Sc<sub>6</sub>Fe<sub>2</sub>Cd(110) surface in No. 71 by r2SCAN → work function 3.39 eV
potassium hexaboride(100) surface in No. 221 by r2SCAN → work function 1.74 eV
Sr<sub>3</sub>Mg<sub>7</sub>Ga<sub>4</sub>(031) surface in No. 71 by r2SCAN → work function 3.05 eV
LaIr<sub>2</sub>Al<sub>2</sub>(201) surface in No. 129 by r2SCAN → work function 3.78 eV
Mn<sub>3</sub>FeGe<sub>2</sub>(010) surface in No. 38 by r2SCAN+rVV10 → work function 4.38 eV
LiEr<sub>4</sub>Ge<sub>4</sub>(101) surface in No. 62 by r2SCAN → work function 3.58 eV
Cu5Sn in C2/m, (11-1) surface by r2SCAN → work function 4.40 eV
Sc<sub>5</sub>AsSe<sub>5</sub>(010) surface in No. 12 by r2SCAN → work function 3.57 eV
TaMnPd6 in P4/mmm, (113) surface by r2SCAN → work function 4.65 eV
Cr<sub>2</sub>B<sub>3</sub>(151) surface in No. 63 by r2SCAN → work function 4.62 eV
HfMoTc<sub>2</sub>(211) surface in No. 225 by r2SCAN → work function 3.82 eV
Hf<sub>2</sub>Ti<sub>3</sub>C<sub>4</sub>(001) surface in No. 12 by r2SCAN → work function 3.31 eV
Y<sub>4</sub>AsTe<sub>3</sub>(201) surface in No. 65 by r2SCAN+rVV10 → work function 3.04 eV
Sr<sub>2</sub>Ga<sub>3</sub>Sn(111) surface in No. 69 by r2SCAN → work function 3.62 eV
ScMo<sub>2</sub>O<sub>6</sub>(010) surface in No. 14 by r2SCAN → work function 5.46 eV
Ta2Mo2C3 in C2/m, (101) surface by r2SCAN → work function 3.87 eV
Zr<sub>2</sub>RhAl<sub>3</sub>(11-23) surface in No. 166 by r2SCAN → work function 4.05 eV
Sc<sub>3</sub>Ir<sub>4</sub>Al(111) surface in No. 47 by r2SCAN → work function 3.96 eV
dizirconium silicide(111) surface in No. 140 by r2SCAN → work function 3.66 eV
BiSc<sub>3</sub>Te<sub>2</sub>(01-18) surface in No. 166 by r2SCAN+rVV10 → work function 3.44 eV
Ba<sub>2</sub>Cu<sub>3</sub>Sn<sub>5</sub>(021) surface in No. 72 by r2SCAN → work function 3.63 eV
Y6P5 in C2/m, (10-1) surface by r2SCAN → work function 3.33 eV
AuCu3-type ThSn3 in Pm-3m, (221) surface by r2SCAN+rVV10 → work function 3.91 eV
Dy<sub>3</sub>SnC(310) surface in No. 221 by r2SCAN → work function 2.87 eV
MgAg<sub>2</sub>Sn(211) surface in No. 225 by r2SCAN → work function 4.21 eV
Pd13Ge2 in P-1, (1-21) surface by r2SCAN → work function 5.00 eV
HfTa3C2 in P-3m1, (20-21) surface by r2SCAN → work function 4.38 eV
PrAgAl<sub>2</sub>(01-15) surface in No. 166 by r2SCAN → work function 3.38 eV
TiTa<sub>2</sub>C<sub>3</sub>(010) surface in No. 71 by r2SCAN → work function 3.52 eV
Sc<sub>5</sub>Se<sub>3</sub>(011) surface in No. 62 by r2SCAN → work function 3.32 eV
CaMg3Zn in P21/m, (001) surface by r2SCAN → work function 3.18 eV
Mn2Fe3Al3 in Immm, (010) surface by r2SCAN → work function 4.25 eV